Simulation summary

PBEsol run on hexagonal Ti4AuC2As (space group P-6m2, No. 187), substitutional Cu impurity at the Au site, substituted fraction x = 1/4 finished: ΔE_sub = 1.02 eV
PET-OMat-S (machine-learned potential) run on tetragonal LaRhSn5 (space group P4/mmm, No. 123), substitutional Sb impurity at the Sn site (11-fold site), substituted fraction x = 1/20 finished: ΔE_sub = 0.29 eV
r2SCAN+rVV10 run on orthorhombic W2TiMoSe8 (space group Pmm2, No. 25), substitutional Br impurity at the Se site (next to 1 Mo and 2 W), substituted fraction x = 1/16 finished: ΔE_sub = 0.62 eV
LDA run on wurtzite InAs, substitutional Hg impurity at the In site, substituted fraction x = 1/18 (remark: doubtful: it includes the strain energy of another functional's geometry) finished: ΔE_sub = 1.09 eV